CaMg2Pt in Pnma, (011) surface, ending in CaMg over Pt | r2SCAN | work function: 2.75 eV
Co2FeAl in Fm-3m, (100) surface, ending in 2 Co over FeAl | r2SCAN | work function: 4.13 eV
As2 Cr1 Ti1 in P$\bar{3}$m1, (0001)-oriented surface, outermost layer As, subsurface As and 2 Ti | r2SCAN | work function: 5.45 eV
Er2Rh3Si in R-3m, (01-12) surface, ending in half a plane of RhSi over Er | r2SCAN | work function: 3.75 eV
Co13 Ir2 in P$\bar{1}$, (11$\bar{2}$)-oriented surface, outermost layer Co13 Ir2, subsurface Co13 Ir2 | r2SCAN | work function: 5.11 eV
Ge2 La1 Pt2 in P2$_1$/c, (001)-oriented surface, outermost layer Ge, subsurface LaPtGe | r2SCAN | work function: 4.12 eV
Bi1 In3 Te2 in I4/mmm, (101)-oriented surface, outermost layer a half-occupied layer of In, subsurface Te, In and Bi | r²SCAN+rVV10 | work function: 4.39 eV
Sb4 Te3 in R$\bar{3}$m, (10$\bar{1}$7)-oriented surface, outermost layer SbTe, subsurface Sb$_2$Te | r²SCAN+rVV10 | work function: 4.26 eV